GW (G0W0 from PBE) run on indium(III) phosphide finished: theoretical minimum direct band gap = 0.925 eV [experiment: band gap 1.34 eV (zinc blende, 300 K)]
MACE-MPA-0 (machine-learned potential) run on InSc2BN4 [Cm] finished: ΔEf = -0.85 eV atom⁻¹
GGA-PBE run on Li2SrTaNbO7 [Cmmm] (remark: doubtful: it includes the strain energy of another functional's geometry) finished: relative energy E_rel (reference: I4mm ordering) = 0.342 meV/atom
GGA-PBEsol run on MgZnSe2 [Cm] finished: average volume per atom = 24.2 Å³ per atom